ωB97M-V/SMD//B3LYP-D4 predicts that the attack of H3PO4(aq) that breaks the Si–N bond of SiF3-N(SiH3)2 (a cluster representing silicon nitride) (3 additional explicit H₂O, etchant at 1 mol L⁻¹, associative reaction path) (remark: this method missed its lab check) has an electronic energy of the pre-reaction complex with respect to the separated reactants of -36.2 kJ mol⁻¹, a ΔE_elec of TS1 (Si-O formation) vs. separated reactants of -36.4 kJ mol⁻¹, an electronic energy ΔE of the first intermediate (an adduct) with the separated reactants as zero of -66.0 kJ mol⁻¹, an electronic energy of the hydrogen-transfer transition state (TS2) referenced to the infinitely separated reactants of -22.0 kJ mol⁻¹, a ΔE_elec of INT2 (adduct) vs. separated reactants of -60.3 kJ mol⁻¹ and a ΔE(TS3, Si–N cleavage) relative to isolated reactants of -37.9 kJ mol⁻¹.

r²SCAN + SOC + Boltzmann transport with a constant mean free path predicts that hafnium diphosphide in Pnma (structure optimized with r2SCAN, axes chosen so that c > a > b) (remark: the same calculation in r2SCAN missed its lab check; the mean Hall coefficient's sign depends on the scattering that is assumed; so anisotropic that a polycrystal's value can lie far from the mean) has an initial slope dρ_H/dB of the ordinary Hall resistivity for B ∥ a at 295 K (negative if electron-like) of 35.4 ×10⁻¹⁰ m³/C, an ordinary low-field Hall coefficient RH for B ∥ b at 295 K (negative for electrons) of -44.6 ×10⁻¹⁰ m³/C, an ordinary Hall resistivity per unit field ρH/B at 295 K for weak B along c (negative for electron-like conduction) of 2.02 ×10⁻¹⁰ m³/C and a low-field ordinary Hall constant at 295 K, averaged over field directions (positive if hole-like) of -2.38 ×10⁻¹⁰ m³/C.